Computed values

Lu₂SbTe [P4/mmm, #123] by PET-OMAD-S (machine-learned potential) => elastic constant C11 64.07 GPa, elastic constant C12 83.14 GPa, elastic constant C13 16.98 GPa, elastic constant C33 134.4 GPa, elastic constant C44 -8.33 GPa